At the r2SCAN+D3(BJ) level, AlAsSiS (P3m1) (ε_biax = +0.5% in the (0001) plane) shows an average electron effective mass of 0.53 mₑ.
At the r²SCAN level, Cs₂PtI₆ (cesium hexaiodoplatinate) (Fm3̄m) (ε_biax = +0.75% in the (111) plane) shows an average electron effective mass of 0.42 mₑ.
At the TASK level, CaBPO5 (P3221) (remark: doubtful) shows an average electron effective mass of 0.84 mₑ.
At the LAK level, YAgSSe (P2₁) (external pressure of 4 GPa) shows an average electron effective mass of 0.66 mₑ.
According to GGA-PBEsol, CsY₂TlS₄ (P6̄m2) has an average electron effective mass of 0.73 mₑ.
At the r2SCAN+D3(BJ) level, CsRbLi₂Br₄ (Imm2) (+1.2% [100]/[010] shear strain) shows an average electron effective mass of 0.39 mₑ.
According to r²SCAN, Na₄GaCl₅ (C2/m) ((001) biaxial strain, ε∥ = +2%, ε⊥ = 0) has an average electron effective mass of 1.54 mₑ.
At the GGA-PBEsol level, Pb₂Zr₃O₈ (C2/m) shows an average electron effective mass of 1.26 mₑ.
According to r2SCAN+D3(BJ), C18H10Cl2O2S2 (P-1) (at 2 GPa) (remark: doubtful) has an average electron effective mass of 4.78 mₑ.
According to GGA-PBEsol, GaAl₅P₅As (P3m1) (ε_biax = -1.2% in the (0001) plane) has an average electron effective mass of 0.32 mₑ.
According to DFT-LDA, MgCdSTe (R3m) has an average electron effective mass of 0.13 mₑ.
At the BLYP level, PtF₄ (platinum tetrafluoride) (I4₁md) (remark: doubtful: the cell's symmetry or starting geometry may have kept it from a lower structure) shows an average electron effective mass of 4.33 mₑ.